DFT results

Q: What does HSE06+D3 give for IrSbTe (P213, cubic)?
A: The K_HSE06 is 159 GPa, the modulus of rigidity from HSE06 is 101 GPa, the HSE06 Young's modulus is 250 GPa, the Debye velocity is 3.273 km/s and the minimum single-crystal shear modulus G_min is 88.1 GPa.

Task: estimate the r²SCAN result for the CoAlSi(010) surface (P21/m, monoclinic) (spin-restricted).
Answer: work function φ 4.85 eV

Task: estimate the r²SCAN result for the γ2′-AuCd(001) surface.
Answer: work function φ 4.64 eV

Task: estimate the r²SCAN result for V6Mo5Al (Immm).
Answer: density ρ 7.87 g/cm^3, decomposition energy (negative if stable) 14 meV per atom, atomisation energy per atom 5.15 eV atom⁻¹ and D(EF) 0.69 per eV per atom